First-principles data

r2SCAN run on HfTa4Ru intermetallic (space group P4mm, no. 99) finished: volume = 17.7 Å3/atom
AMSET without the carriers' screening of phonons (r²SCAN's bands fitted to HSE06's, with spin-orbit coupling) run on silver copper tantalum telluride AgCu2TaTe4 (space group P-42m, no. 111), temperature: 600, bands: hse06, carriers: holes, doping: 19 finished: polar optical phonon (POP) fraction of intrinsic hole scattering at 600 K = 87 %, inverse hole lifetime due to polar phonons in the impurity-free crystal at 600 K = 17.0 per ps, AMSET-predicted p-type electrical conductivity at a carrier density of 10¹⁹ cm⁻³ and T = 600 K = 135 S/cm, AMSET thermopower at 600 K for 10¹⁹ cm⁻³ hole doping = 328 uV/K
r2SCAN run on FeSi-type OsSi (space group P213), temperature: 300 finished: c-axis lattice thermal conductivity at 300 K from the Boltzmann transport equation with r2SCAN = 17.08 W m⁻¹ K⁻¹
HSE06 run on magnesium mercury zinc telluride Mg4HgZn3Te8 (space group P-4, no. 81) finished: theoretical band gap E_g = 2.38 eV
HSE06 run on tantalum vanadium oxide TaV3O10 (space group P4/n, no. 85) finished: theoretical direct band gap = 2.52 eV
r²SCAN+U run on lead vanadium oxide PbVO3 (space group Imma, no. 74) finished: shear modulus of elasticity = 21 GPa, Young's modulus E = 55 GPa
r²SCAN+rVV10 run on ZrTl3 (space group I4/mmm) finished: ρ_calc = 12.24 g/cm³, decomposition energy ΔE_d (compound minus competing phases) = 101 meV/atom, E_coh = 3.26 eV atom⁻¹, density of states at the Fermi level = 0.394 per eV per atom
G0W0 from r²SCAN run on Ca2Y intermetallic (space group P-3m1, no. 164), start: r²SCAN finished: G0W0 electron lifetime at 2 eV = 2.7 fs, hot-electron inelastic mean free path at 2 eV calculated with G0W0 = 0.7 nm, τ_h at 2 eV (G₀W₀) = 1.3 fs, inelastic mean free path (IMFP) of 2 eV holes from G₀W₀ = 0.9 nm, hot-electron inelastic mean free path at 5 eV calculated with G0W0 = 0.2 nm
r²SCAN+rVV10 run on barium indium arsenide BaIn2As2 (space group P63/mmc, no. 194), (20-21) surface finished: γ_surf = 0.78 J m-2
r2SCAN run on GaAgGe2P4 (space group I-42m, no. 121), (103) surface finished: γ_surf = 0.76 J m-2
r2SCAN run on calcium titanium oxide CaTi2O4 (space group Cmcm, no. 63) finished: shear modulus of elasticity = 98 GPa, Young's modulus E = 252 GPa
perturbation theory (r²SCAN) run on SnBe2GeP4 (space group I-4, no. 82) finished: high-frequency dielectric constant ε_∞ used in the AMSET calculation = 9.7